First-principles data

a-(TiO₂)₀.₅₄₁(ZrO₂)₀.₃₇₈(Ta₂O₅)₀.₀₈₁
functional: r2SCAN+rVV10
remark: a learned potential made the glass; this method failed its lab check; its conductivities tend to be low
thermal conductivity at 600 K from Allen-Feldman theory: 1.21 W/mK

a-B₃₅C₅₆N₉ (at.%, 2.720 g/cm3)
functional: r2SCAN+rVV10
remark: a learned potential made the glass; this method failed its lab check; its conductivities tend to be low
κ_AF(300 K): 1.96 W/mK
thermal diffusivity (300 K): 0.855 mm²/s

a-(Al₂O₃)₀.₄₁₉(SiO₂)₀.₅₂₉(Y₂O₃)₀.₀₅₁
functional: r2SCAN+rVV10
remark: a learned potential made the glass; this method failed its lab check; its conductivities tend to be low
κ_AF(300 K): 1.06 W/mK
thermal diffusivity (300 K): 0.496 mm²/s

amorphous Si86Ge14 oxide
functional: r2SCAN+rVV10
remark: a learned potential made the glass
300 K min. thermal conductivity (Cahill-Pohl): 0.99 W/mK
Cahill-Pohl lower limit to the thermal conductivity at high T: 1.1 W/mK
longitudinal speed of sound: 5.54 km s⁻¹
shear-wave velocity V_S: 3.28 km s⁻¹

a-(SnO₂)₀.₇₈₅(ZrO₂)₀.₁₁₅(In₂O₃)₀.₀₄₇(ZnO)₀.₀₅₂
functional: r2SCAN+rVV10
remark: a learned potential made the glass
ε_∞: 4.27
ε_s: 15.0

a-(In₂O₃)₀.₃₂₉(ZnO)₀.₃₇₈(WO₃)₀.₂₂₄(Ga₂O₃)₀.₀₇
functional: r2SCAN+rVV10
remark: a learned potential made the glass
specific heat capacity in the harmonic approximation at 100 K: 0.176 kJ/(kg K)
specific heat capacity in the harmonic approximation at 150 K: 0.249 kJ/(kg K)
specific heat capacity in the harmonic approximation at 200 K: 0.305 kJ/(kg K)
specific heat capacity in the harmonic approximation at 250 K: 0.346 kJ/(kg K)
specific heat capacity in the harmonic approximation at room temperature: 0.376 kJ/(kg K)
specific heat capacity in the harmonic approximation at 400 K: 0.415 kJ/(kg K)

a-SiO₂–MgO (89 mol% SiO₂, 11 mol% MgO)
functional: r2SCAN+rVV10
remark: a learned potential made the glass
specific heat capacity in the harmonic approximation at 100 K: 0.267 kJ/(kg K)
specific heat capacity in the harmonic approximation at 150 K: 0.421 kJ/(kg K)
specific heat capacity in the harmonic approximation at 200 K: 0.550 kJ/(kg K)
specific heat capacity in the harmonic approximation at 250 K: 0.658 kJ/(kg K)
specific heat capacity in the harmonic approximation at room temperature: 0.748 kJ/(kg K)
specific heat capacity in the harmonic approximation at 400 K: 0.886 kJ/(kg K)

a-In₁₉Ge₄₉Te₃₂ (at.%)
functional: r2SCAN+rVV10
remark: a learned potential made the glass; this method failed its lab check; its conductivities tend to be low
thermal conductivity at 600 K from Allen-Feldman theory: 0.197 W/mK

amorphous Ta45Nb31Hf18Al6 oxide
functional: r2SCAN+rVV10
remark: a learned potential made the glass
mass density (ρ): 6.583 g/cm³
elastic modulus (E): 93.357 GPa
mean cationic coordination number ⟨CN⟩: 5.699
average bond distance: 1.985 Å
ΔE_f: -3.088 eV/atom

amorphous Hf2Si2O5N2, S on O's site, mean over sites
functional: HSE06 hybrid DFT
remark: this method failed its lab check in oxides; a learned potential made the glass; the carrier often lies away from the defect
(-1/0) level relative to the valence band maximum: 3.82 eV
(-1/0) level's depth below the conduction band minimum: 0.56 eV
(0/+2) level relative to the valence band maximum: 1.17 eV
(0/+2) level's depth below the conduction band minimum: 3.22 eV

a-Ge₂₃Sb₂₀Te₁₉S₃₈ (at.%)
functional: r2SCAN meta-GGA
remark: a learned potential made the glass
low-frequency dielectric constant: 21.390

a-Sb₄₁Se₅₉ (at.%)
functional: r2SCAN+rVV10
remark: a learned potential made the glass; this method failed its lab check; its conductivities tend to be low
κ_AF(300 K): 0.188 W/mK
thermal diffusivity (300 K): 0.144 mm²/s

a-O₆₆.₆₇Hf₁₆.₆₇Si₁₆.₆₇, Ce on the Hf site, mean over sites
functional: HSE06 hybrid DFT
remark: this method missed its lab check; a learned potential made the glass
unrelaxed charge transition level from E_VBM, +1 → 0 in the +1 geometry: 2.37 eV
E_c − E_vert(+1→0): 3.57 eV
unrelaxed charge transition level from E_VBM, 0 → -1 in the 0 geometry: 4.42 eV
E_c − E_vert(0→-1): 1.52 eV
unrelaxed charge transition level from E_VBM, -1 → 0 in the -1 geometry: 1.71 eV
E_c − E_vert(-1→0): 4.23 eV

amorphous Hf50Ba24Si18Zr8 oxynitride with 22% N
functional: r2SCAN+rVV10
remark: a learned potential made the glass
ε_∞: 4.10
ε_s: 15.7

amorphous Ti73Ta14Zn13 oxide
functional: r2SCAN+rVV10
remark: a learned potential made the glass
specific heat capacity in the harmonic approximation at 500 K: 0.649 kJ/(kg K)
specific heat capacity in the harmonic approximation at 600 K: 0.673 kJ/(kg K)

a-Hf₀.₈₂Lu₀.₁₈O₀.₇₆N₀.₇₆
functional: r2SCAN+rVV10
remark: a learned potential made the glass
ε_∞: 5.95
ε_s: 27.9

Fe₆₇Hf₁₃B₂₀ metallic glass (at.%)
functional: r2SCAN meta-GGA
remark: a learned potential made the glass
mass density (ρ): 8.86 g/cm³

Co₆₀Fe₂₁Nb₁₂Ta₇ metallic glass (at.%)
functional: r2SCAN meta-GGA
remark: a learned potential made the glass; this method failed its lab check
phononic thermal conductivity k_ph at room temperature: 0.79 W/mK

a-(ZrO₂)₀.₈₁₇(Y₂O₃)₀.₁₈₃
functional: r2SCAN meta-GGA
remark: a learned potential made the glass
low-frequency dielectric constant: 22.653

a-(Ta₂O₅)₀.₄₆(SiO₂)₀.₃₅(TiO₂)₀.₁₉
functional: r2SCAN+rVV10
remark: a learned potential made the glass; this method failed its lab check; its conductivities tend to be low
thermal conductivity at 600 K from Allen-Feldman theory: 0.787 W/mK

a-Al₀.₃₈Si₀.₃₁B₀.₁₆Mg₀.₁₅O₀.₉₆N₀.₄₁
functional: r2SCAN+rVV10
remark: a learned potential made the glass
ε_∞: 2.91
ε_s: 7.52

amorphous HfO₂-La₂O₃-SiO₂-Al₂O₃ (molar ratio 67.4:13.4:16.3:2.9)
functional: r2SCAN+rVV10
remark: a learned potential made the glass; this method failed its lab check; its conductivities tend to be low
κ_AF(300 K): 0.716 W/mK
thermal diffusivity (300 K): 0.311 mm²/s

a-Al₀.₇Si₀.₁₉B₀.₁₁O₀.₈₇N₀.₄₉
functional: r2SCAN meta-GGA
remark: a learned potential made the glass
low-frequency dielectric constant: 7.758

a-Si₀.₅Hf₀.₂₇Al₀.₂₃O₀.₇₅N₀.₇₅
functional: r2SCAN+rVV10
remark: a learned potential made the glass
mass density (ρ): 5.01 g/cm³